r²SCAN predicts that Ge6Sn2Se7Te (Pm) (+3% (001) biaxial strain) has a total energy per atom referenced to zero strain of 9.442 meV per atom and a direction-averaged in-plane stress σip (positive for tension) of 0.041 GPa.

PBE+D3(BJ) predicts that LiBaP (P-62m) (+0.8% (0001) biaxial strain) has a total energy per atom referenced to zero strain of 0.613 meV per atom and a direction-averaged in-plane stress σip (positive for tension) of 0.481 GPa.

PET-OMat-S+D3(BJ) (machine-learned potential) predicts that natrite (sodium carbonate) (+0.75% (001) biaxial strain) has a total energy per atom referenced to zero strain of 0.458 meV per atom and a direction-averaged in-plane stress σip (positive for tension) of 0.867 GPa.

PET-OMat-S (machine-learned potential) gives La3FeAl2O9 (P4/mmm) (-1% [001] uniaxial strain) a total energy per atom referenced to zero strain of 0.949 meV per atom and a uniaxial stress (tension positive) of -2.656 GPa.

DFT-LDA gives InGaSSe (P-6m2) (-3% uniaxial strain along [0001], other dimensions held) a total energy per atom referenced to zero strain of 3.881 meV per atom and a uniaxial stress (tension positive) of -1.644 GPa.

rigid-ion Morse (force field) gives SnGeSi2O8 (Imm2) (+2% (001) biaxial strain, out-of-plane dimension fixed) a total energy per atom referenced to zero strain of 12.23 meV per atom and a direction-averaged in-plane stress σip (positive for tension) of 9.621 GPa.

MACE-MPA-0 (machine-learned potential) gives Zr2TiTaSi8 (P2) (sheared by +3.38% between the [100] and [010] axes) a total energy per atom referenced to zero strain of 4.128 meV per atom and a shear stress of 2.569 GPa.

GGA-PBE predicts that ZrTi3O8 (Cm) (sheared by +4.5% between the [001] and [010] axes) (remark: doubtful: the cells may differ in a second way, such as a distortion that only some of them made, so their differences needn't come from the stated change) has a total energy per atom referenced to zero strain of 3.587 meV per atom.

DFT-LDA gives 8H-zinc sulphide ([0001] axis strained by +4.5%, remaining dimensions unchanged) a total energy per atom referenced to zero strain of 17.23 meV per atom and a uniaxial stress (tension positive) of 6.307 GPa.

SevenNet-l3i5 (machine-learned potential) gives In5Sn (R32) (-1% (0001) biaxial strain) (remark: doubtful: it relaxed to a cell whose proportions differ from the given one's by over 8%) a total energy per atom referenced to zero strain of 0.702 meV per atom and a direction-averaged in-plane stress σip (positive for tension) of -0.442 GPa.

CHGNet 0.3.0 (machine-learned potential) gives cubic Laves phase TaCo2 ([001] axis strained by +3.6%, remaining dimensions unchanged) a total energy per atom referenced to zero strain of 14.94 meV per atom and a uniaxial stress (tension positive) of 9.933 GPa.

SevenNet-0 (machine-learned potential) gives a 2D sheet of HfZr2S6 (uniaxial strain of +1.5% in the sheet plane, transverse to the shortest primitive vector) a total energy per atom referenced to zero strain of 1.598 meV per atom and a σ2D (uniaxial, tensile positive) of 0.863 N/m.

MACE-MPA-0 (machine-learned potential) predicts that Pb3CdSn2S6 (Cmmm) (-1.5% biaxial strain in the (100) plane) has a total energy per atom referenced to zero strain of 4.574 meV per atom and a direction-averaged in-plane stress σip (positive for tension) of -2.013 GPa.

PET-OMat-S (machine-learned potential) predicts that Pt3Fe (Cmmm) (+4.5% biaxial strain in the (001) plane) has a total energy per atom referenced to zero strain of 62.87 meV per atom and a direction-averaged in-plane stress σip (positive for tension) of 14.70 GPa.

MACE-MPA-0 (machine-learned potential) predicts that a sheet of Hf3TaS3Se5 (+2% biaxial strain in its plane) has a total energy per atom referenced to zero strain of 7.126 meV per atom and an average in-plane stress (tensile positive) of 1.386 N/m.

rVV10 predicts that hexagonal GST-147 (P-3m1) (+2% (0001) biaxial strain, out-of-plane dimension fixed) (remark: doubtful) has a total energy per atom referenced to zero strain of 7.384 meV per atom.